## adsorbate-free Cu (111) facet, N atom (in C6H6N; bonded to H and C, and to 2 Cu of the surface) of the adsorbed product of the step aniline → NHPh* + H* (aniline dissociates at a bond to H), at a coverage of 1.14/nm²
RPBE ΔSCF on r²SCAN+rVV10 geometries results
remark: its lab check passed, but had no case like this; the product may have lower forms
N 1s BE (vs. E_F, one-point calibration to experiment): 397.88 eV

## AlN (aluminum nitride), Al-site Bi, with 1 × 10²⁰ cm⁻³ of charge-neutral defects
PBEsol (partly with r²SCAN force constants) + T-matrix and Boltzmann transport results
remark: the same calculation in r2SCAN missed its lab check
average phonon-defect scattering rate at 2 THz: 420 ns⁻¹
average phonon-defect scattering rate at 3 THz: 110 ns⁻¹
average phonon-defect scattering rate at 4 THz: 66 ns⁻¹
average phonon-defect scattering rate at 6 THz: 92 ns⁻¹
average phonon-defect scattering rate at 8 THz: 130 ns⁻¹
average phonon-defect scattering rate at 12 THz: 110 ns⁻¹

## (22-43)[1-100] STGB in hcp Ru
PBEsol results
remark: the same calculation in r2SCAN missed its lab check
γ_GB: 2.248 J/m2

## gas-phase reaction [LiBr]2 → 2 LiBr
CCSD(T)//PBE0-D3(BJ) results
dissociation enthalpy ΔH at 298 K: 201.6 kJ/mol

## a-InGaZnO (In:Ga:Zn = 10:1:1), O atom (bonded to 3 In and 1 Ga; 2.80 Å from the defect) at an O vacancy (charge +2; the missing O was bonded to 2 In, 1 Ga and 1 Zn; nearest metals Zn at 1.9 Å, In at 2.3 Å, In at 2.5 Å, Ga at 2.5 Å and Ga at 3.6 Å)
r2SCAN results
remark: such values missed their lab check; a learned potential made the glass
C_Q(¹⁷O): 3.65 MHz
asymmetry parameter η of the electric field gradient tensor: 0.57

## the reaction Al(CH3)3Cl* + MoCl3* → Al(CH3)2Cl* + Mo(CH3)Cl3* on Mo(111)
harmonic transition-state theory on optB88-vdW//rev-vdW-DF2 results
remark: the same calculation in rev-vdW-DF2 missed its lab check on barriers; the barrier may be far too high, as the path may not begin at the reactant's lowest pose; only an estimate, as no saddle converged
log10 of the forward rate constant in s⁻¹ at 200 °C, per site at unit coverages: -11.1
log10 of the forward rate constant in s⁻¹ at 300 °C, per site at unit coverages: -6.9
log10 of the forward rate constant in s⁻¹ at 400 °C, per site at unit coverages: -4.0
lg(k_rev/s⁻¹) at 300 °C, site-normalised, unit coverages: -12.4

## indium gallium zinc oxide (space group P2/m, monoclinic), Zn_Ga, cation-ordered structure, total magnetic moment 2 μB for q = +1 and 1 μB for q = 0, metastable configuration at q = +1
r2SCAN results
remark: one charge would lose its carrier to a band; depends on the cell's size; such barriers missed their lab check, and real ones can be far lower
ΔE_b for hole capture, q = 0 (classical, from potential energy curves along the configuration coordinate): 0.14 eV

## zirconium boride (space group P6/mmm, hexagonal), AlB2-type, (11-22)[-1-123] shear, other stress components relaxed
PBEsol results
true stress in shear at 42% strain: 40.8 GPa